Crystal	Symmetry	Case	Theory	Remark	γ_surf [J/m^2]
FeNiAs4(11-20) surface	R-3m, no. 166	t_film = 6.1 Å	rSCAN	doubtful: it includes the strain energy of another functional's geometry	0.53
CsCNS(100) surface	Pnma, no. 62	t_film = 4.0 Å	DFT-PBEsol	-	0.10
NiAs2O6(11-20) surface	P-31m, no. 162	t_film = 4.9 Å	DFT-PBE	-	0.94
InGaAsSb(11-20) surface	R3m, no. 160	t_film = 6.6 Å	DFT-PBE	-	0.35
caesium cadmium bromide(10-10) surface	P63/mmc, no. 194	t_film = 6.8 Å	revPBE	doubtful: it includes the strain energy of another functional's geometry	0.06
Na2PdC2	P-3m1	(11-20) surface, 4.5 Å film	DFT-r2SCAN	-	0.47
Fe2Co(010) surface	Fmmm, no. 69	t_film = 9.9 Å	DFT-PBEsol	-	2.74
TiNiGe(100) surface	Pnma, no. 62	t_film = 12.2 Å	DFT-PBE	doubtful: it includes the strain energy of another functional's geometry	2.43
MoSiO4	Cmmm	(100) surface, 9.5 Å film	DFT-PBE	-	1.34
ZrTa2C3	Immm	(010) surface, 9.1 Å film	SevenNet-0 (machine-learned potential)	-	1.59
In2GaAsSb2(100) surface	Imm2, no. 44	t_film = 8.9 Å	DFT-r2SCAN	doubtful: it includes the strain energy of another functional's geometry	0.44
MnP-type platinum monosilicide(010) surface	-	t_film = 7.2 Å	DFT-PBE	doubtful: it includes the strain energy of another functional's geometry	1.50